When a nanosheet of AlBAs2 is calculated with revPBE+D3(BJ), the electron affinity is 3.33 eV.

When a sheet of GeSb2Te4 (+0.5% uniaxial strain in its plane, at right angles to a shortest lattice vector) is calculated with HSE06@PBE (remark: doubtful), the electron affinity is 4.06 eV.

When a nanosheet of ordered WS0.5Se1.5 is calculated with DFT (r2SCAN) (remark: doubtful), the electron affinity is 3.91 eV.

When a sheet of GeSe (-1.5% biaxial strain in its plane) is calculated with DFT (PBE), the electron affinity is 3.38 eV.

When a nanosheet of ordered WS1.5Se0.5 is calculated with DFT (r2SCAN) (remark: doubtful), the electron affinity is 3.53 eV.

We ran DFT (PBEsol) on a sheet of SnSe2 (on the lattice of ZrSe2) and found that its electron affinity is 5.15 eV.

We ran hybrid DFT (HSE06) on a nanosheet of WS2 (tungsten disulphide) and found that its electron affinity is 3.79 eV.

When a sheet of LaLuGeI2 (+2.4% biaxial strain in its plane) is calculated with HSE06@PBE (remark: doubtful), the electron affinity is 3.94 eV.

We ran DFT (r2SCAN) on a sheet of WMoTe4 (+1.6% biaxial strain in its plane) and found that its electron affinity is 4.05 eV.

When a nanosheet of InCl (indium(I) chloride) (on the lattice of InBr) is calculated with HSE06@PBE, the electron affinity is 2.41 eV.

We ran hybrid DFT (HSE06) on a nanosheet of PtSe2 (platinum diselenide) (+1.2% biaxial strain in its plane) and found that its electron affinity is 4.34 eV.

We ran WC on a sheet of Sc2BiSbSe4Te2 (-1% biaxial strain in its plane) (remark: doubtful) and found that its electron affinity is 3.06 eV.